A Zn atom (neighbours O at 1.97, 2.00 and 2.03 Å; H at 1.66 Å; nearest metal Zn at 2.80 Å; 1.66 Å from the defect) at interstitial H (charge -1; as H on metal; nearest metals Zn at 1.7 Å, Zn at 1.8 Å, Ga at 3.3 Å, In at 3.5 Å and In at 3.6 Å) in amorphous InGaZnO4 of low density (5.24 g/cm³) was studied in LAK on r²SCAN geometries (remark: such values missed their lab check; a learned potential made the glass; usually not the lowest form at this charge; includes a lasting rearrangement of the glass), where its quadrupole coupling C_Q of ⁶⁷Zn equals -13.0 MHz and its field-gradient asymmetry η equals 0.23.